Computed values

PbSe2 in Pa-3 (+2.4% biaxial strain in the (111) plane, other dimensions held) was studied in GFN1-xTB (tight binding) (remark: without LO-TO splitting), where its highest-frequency Γ mode without LO–TO splitting equals 290 cm⁻¹.

Within HSE06 hybrid DFT, monoclinic PbSi$_{5}$ in C2/m (+2.4% biaxial strain in (001), no Poisson relaxation) is found to have a computed energy band gap of 0.65 eV.